Calculations on CdZnAl4O8 (space group F-43m) (at 20 GPa) with DFT-PBEsol yield a CBM effective mass of 0.36 mₑ.